Simulation summary

Formula	Symmetry	Case	Method	Remark	Result
Ca5PdGa2	Fmmm	Cd substituting for Ga, 1 in 8	HSE06	doubtful: it relaxed to a cell whose proportions differ from the given one's by over 8%	density of states within about 0.4 eV of the Fermi level 0.601 states/eV per atom
L12 Pt3Ag	Pm-3m	-	r2SCAN-L	-	density of states within about 0.4 eV of the Fermi level 0.902 states/eV per atom
Co2P	P-62m	Zn substituting for Co (4-fold site), 1 in 18	PBEsol	-	density of states within about 0.4 eV of the Fermi level 0.885 states/eV per atom; spin polarisation near the Fermi level -34.30 %; net spin moment of the cell 5.867 μB; largest spin moment on one atom 1.047 μB
AgAl5	P3m1	-	PBEsol	-	density of states within about 0.4 eV of the Fermi level 0.374 states/eV per atom
Mg2BeRh5B2	P4/mbm	Ga substituting for B, 1 in 8	optPBE-vdW	-	density of states within about 0.4 eV of the Fermi level 0.376 states/eV per atom
TaSi2	P3212	Mn substituting for Ta, 1 in 9	SCAN+rVV10	-	density of states within about 0.4 eV of the Fermi level 0.290 states/eV per atom
Ru3IrCu2Al6	P4mm	neutral Ru-on-Al antisite (site 4 of 6), periodic cell with 48 atoms	r2SCAN+SOC	-	density of states within about 0.4 eV of the Fermi level 0.474 states/eV per atom
TiV8Mo3	P3m1	Ta substituting for Mo (next to 3 Mo, 1 Ti and 12 V), 1 in 9	r2SCAN	-	density of states within about 0.4 eV of the Fermi level 0.749 states/eV per atom